DFT results

A nickel-on-zirconium substitution (NiZr) in Ti₃Zr₅Pb₈O₂₄ [No. 6] was studied in r2SCAN, against HSE06's band edges, where its acceptor CTL w.r.t. VBM equals 0.69 eV, its depth of the deepest CTL from the closest band edge equals 1.17 eV, its defect emission peak energy equals 1.35 eV and its classical capture barrier equals 0.42 eV. Ag on Sn's site in SnGe4Te4Se [R3m] was studied in a hydrogen-like model (on r2SCAN's band mass) (remark: a hydrogen-like estimate), where its acceptor CTL w.r.t. VBM equals 0.00 eV and its depth of the deepest CTL from the closest band edge equals 0.00 eV. Within r2SCAN, against HSE06's band edges, a copper-on-zinc substitution (CuZn) in Zn₂Si₂SbAs₃ [No. 5] is found to have an acceptor CTL w.r.t. VBM of 0.04 eV and a depth of the deepest CTL from the closest band edge of 0.04 eV. Within r2SCAN+rVV10, against HSE06's band edges, a copper-on-zinc substitution (CuZn) in Zn₂CdMg₂Te₅ [No. 119] is found to have an acceptor CTL w.r.t. VBM of 0.77 eV and a depth of the deepest CTL from the closest band edge of 0.77 eV.